HCHO/a-Al2O3 with 7.2 surface OH groups per nm², molecularly adsorbed at 0.90 per nm² by rev-vdW-DF2//r²SCAN+rVV10 (remark: not checked against measurements; one small patch, and a learned potential made the glass; the surface is metastable, as it has a lower form; at best metastable, as a reacted form is lower in r2SCAN+rVV10) -> ΔE_ads (negative means binding) -0.81 eV